crystal	space group	method	result
Li2SrCu2N2	I41/amd	r2SCAN shifted to the HSE06 gap	ordinary-ray index of refraction at a wavelength of 589 nm 3.02; c-axis refractive index at 589 nm 2.71
Ti3VC2P2	P3m1, #156	r2SCAN meta-GGA	nearest-neighbour V–C distance 2.11 Å; nearest-neighbour Ti–C distance 2.15 Å; nearest-neighbour V–P distance 2.42 Å; nearest-neighbour Ti–P distance 2.49 Å